DFT results

- Sr$_8$PdPtAu$_2$ (P2/m): r²SCAN elastic constant C$_{44}$ 13.4 GPa, elastic constant C$_{55}$ 16.2 GPa, elastic constant C$_{66}$ 10.1 GPa, elastic constant C$_{15}$ 0.0 GPa, elastic constant C$_{25}$ -0.2 GPa, elastic constant C$_{35}$ -0.1 GPa
- Na5P3O10 (C2/c): r²SCAN elastic constant C$_{46}$ 1.0 GPa
- K$_4$V$_2$O$_3$(SO$_4$)$_4$ (P-1): r²SCAN elastic constant C$_{24}$ 3.0 GPa, elastic constant C$_{25}$ 1.2 GPa, elastic constant C$_{26}$ 0.5 GPa, elastic constant C$_{34}$ -3.1 GPa, elastic constant C$_{35}$ 2.0 GPa, elastic constant C$_{36}$ -0.2 GPa
- C2H4CdIN5 (P21/c): r2SCAN+rVV10 elastic constant C$_{44}$ 12.6 GPa, elastic constant C$_{55}$ 4.5 GPa, elastic constant C$_{66}$ 11.5 GPa, elastic constant C$_{15}$ -0.1 GPa, elastic constant C$_{25}$ -1.7 GPa, elastic constant C$_{35}$ -0.6 GPa
- spinel zinc rhodium oxide: r²SCAN elastic constant C$_{11}$ 275 GPa, elastic constant C$_{12}$ 164 GPa, elastic constant C$_{44}$ 68.3 GPa
- Na$_2$Cu(C$_5$O$_5$)$_2$·6H$_2$O (P-1): r2SCAN+rVV10 elastic constant C$_{44}$ 19.4 GPa, elastic constant C$_{55}$ 8.2 GPa, elastic constant C$_{66}$ 4.4 GPa, elastic constant C$_{14}$ 0.6 GPa, elastic constant C$_{15}$ -2.3 GPa, elastic constant C$_{16}$ 1.3 GPa
- Sn$_2$OF$_2$ (C2/m): r2SCAN+rVV10 elastic constant C$_{44}$ 19.0 GPa, elastic constant C$_{55}$ 22.1 GPa, elastic constant C$_{66}$ 9.8 GPa, elastic constant C$_{15}$ -11.0 GPa, elastic constant C$_{25}$ -1.9 GPa, elastic constant C$_{35}$ 0.3 GPa
- BaCaCuS3 (C2/m): r²SCAN elastic constant C$_{11}$ 54.2 GPa, elastic constant C$_{12}$ 31.6 GPa, elastic constant C$_{13}$ 28.5 GPa, elastic constant C$_{22}$ 91.0 GPa, elastic constant C$_{23}$ 20.3 GPa, elastic constant C$_{33}$ 66.4 GPa